Computed values

Cs₂Cu₄TiMoTe₄Se₄ (space group C2, monoclinic), (112̄) surface plane | r2SCAN meta-GGA | E_surf 0.28 J/m^2
HfBe2 (space group P6/mmm), (0001) surface | r2SCAN meta-GGA | E_surf 2.50 J/m^2
L12 TaCo3 (space group Pm-3m), (111) surface | r2SCAN meta-GGA | E_surf 2.60 J/m^2
La3GeSe2 (space group Immm), (001) surface | r2SCAN meta-GGA | E_surf 0.76 J/m^2
Be13Al2Si13P28 (space group P1), (001) surface | r2SCAN meta-GGA (remark: may be polar) | E_surf 1.24 J/m^2
Sc₂ZrN (space group Immm, orthorhombic), (105) surface plane | r2SCAN meta-GGA | E_surf 1.48 J/m^2
Ir₆Pt₂B₈Br₃ (space group P1̄, triclinic), (001) surface plane | r2SCAN meta-GGA | E_surf 0.02 J/m^2
Ga₂S₃ (space group I4̄2d, tetragonal), (110) surface plane | r2SCAN meta-GGA | E_surf 0.58 J/m^2
BaPdIn₂ (space group Cmcm, orthorhombic), (041) surface plane | r2SCAN meta-GGA | E_surf 0.68 J/m^2
Ti₃W₂N₆ (space group R3̄m, rhombohedral), (0001) surface plane | r2SCAN meta-GGA | E_surf 0.05 J/m^2
PaZr₄Ti₂MoSe₁₆ (space group C2/m, monoclinic), (001) surface plane | r²SCAN+rVV10 | E_surf 0.16 J/m^2
GdSb8(BF4)7F36 (space group Pm), (11-1) surface | r²SCAN+rVV10 | E_surf 0.20 J/m^2
Li₂PdAl (space group P4₂/mmc, tetragonal), (112) surface plane | r2SCAN meta-GGA | E_surf 1.02 J/m^2
Pt₂RhSi (space group Cmcm, orthorhombic), (001) surface plane | r2SCAN meta-GGA | E_surf 1.87 J/m^2
NiTh(BO₃)₂ (space group R3̄, rhombohedral), (101̄1) surface plane | r²SCAN+U | E_surf 0.93 J/m^2
Zn₃AsTe₂ (space group Pbca, orthorhombic), (110) surface plane | r²SCAN+rVV10 (remark: perhaps lowered by a distortion) | E_surf 0.51 J/m^2
GaS₂ (space group P1̄, triclinic), (001) surface plane | r²SCAN+rVV10 | E_surf 0.29 J/m^2
Sr2Al2S5 (space group C2/c), (100) surface | r2SCAN meta-GGA | E_surf 0.38 J/m^2
half-Heusler ZrIrSb, (110) surface plane | r²SCAN+rVV10 | E_surf 2.01 J/m^2
Sr₁₆Bi₇PdSc₇HfO₄₈ (space group P1̄, triclinic), (11̄1) surface plane | r2SCAN meta-GGA (remark: may be polar) | E_surf 1.30 J/m^2
WReON₃H₂ (space group Pm, monoclinic), (102) surface plane | r²SCAN+rVV10 (remark: may be polar) | E_surf 1.65 J/m^2
CoCuBe₂ (space group P4/mmm, tetragonal), (310) surface plane | r2SCAN meta-GGA | E_surf 2.61 J/m^2
X1-Tb₂SiO₅, (100) surface plane | r2SCAN meta-GGA | E_surf 0.86 J/m^2
Be₂Ga₂Al₄O₁₁ (space group C2/c, monoclinic), (100) surface plane | r2SCAN meta-GGA | E_surf 1.60 J/m^2